Crystal & Space group & Case & Method & Remark & Result \\
\hline
La:ZrO$_{2}$ in the antipolar Pbca phase, 6.25 cation% La, with compensating V_O on 1.56% of O sites & - & in-plane lattice fixed to the polar phase's (111) plane at -3% biaxial strain, most stable orientation of this phase, one Zr$_{30}$La$_{2}$O$_{63}$ special quasirandom structure & PBEsol & not checked against measurements & shortest cell edge in the pseudocubic setting 4.999 Å; intermediate-length cell edge in the pseudocubic setting 5.057 Å; max(a$_{pc}$, b$_{pc}$, c$_{pc}$) 5.220 Å \\
NbAl3 & I4/mmm & D022 structure, under a constant hydrostatic pressure of 4 GPa, in tension along [001], other stresses relaxed, stress and strain counted from the hydrostatic state & r2SCAN & past the first instability in r2SCAN & [100] lateral strain at a longitudinal tensile strain of 17.5% -1.5 %; [100] lateral strain at a longitudinal tensile strain of 20% -1.6 %; [100] lateral strain at a longitudinal tensile strain of 22.5% -1.7 %; [100] lateral strain at a longitudinal tensile strain of 25% -1.9 %; [100] lateral strain at a longitudinal tensile strain of 27.5% -2.0 %; [100] lateral strain at a longitudinal tensile strain of 30% -2.1 % \\
wurtzite GaN & P63mc & As on N's site next to B on Ga's site, charge 0, Cs symmetry & HSE06 at r²SCAN's lattice & - & mean separation of the defect's boron atom from 3 neighbouring nitrogen atoms 1.633 Å \\
fluorite CaF$_{2}$ & - & diffusion of the $\mathrm{Al_{Ca}}$-$\mathrm{V_{Ca}}$ complex, path: the lowest for long-range travel, charge -1 & HSE06 & not checked against measurements & E$_{m}$ 1.48 eV \\